First-principles data

DFT-r2SCAN gives an In atom (bonded to 6 O; 3.89 Å from the defect) at interstitial H (charge +1; as a hydroxyl; nearest metals Zn at 2.5 Å, Zn at 2.5 Å, In at 2.8 Å, In at 2.8 Å and Ga at 2.9 Å) in amorphous InGaZnO4 with a low mass density of 5.24 g cm⁻³ (remark: such values missed their lab check, which had only other elements; a learned potential made the glass; includes a lasting rearrangement of the glass) a ¹¹⁵In quadrupolar coupling constant C_Q of -218 MHz and an EFG asymmetry parameter η of 0.53.